Calculated properties

Task: estimate the PBE result for La3YAl4O12 (Im-3m) (remark: doubtful).
Answer: directional harmonic mean hole mass ⟨1/mh*⟩⁻¹ 0.871 m_e

Q: What does PBE give for VZrTi₂O₈ (C222)?
A: The mass per unit volume is 4.145 g/cm³, the nearest-neighbor distance averaged over all atoms is 1.951 Å, the lattice parameter a is 5.444 Å, the b-axis lattice constant is 9.880 Å, the cell length c is 5.451 Å and the mean interatomic distance between vanadium and its 6 nearest neighbouring atoms is 1.940 Å.

Task: estimate the PBE result for the (11-20) surface plane of AlInCu₂Se₄ (P-3m1) (9.9 Å film).
Answer: surface energy γ 0.17 J/m2

Task: estimate the LDA result for the (0 1 0) surface plane of GaCuSSe (Cc) (11.5 Å film) (remark: doubtful: it includes the strain energy of another functional's geometry).
Answer: surface energy γ 0.59 J/m2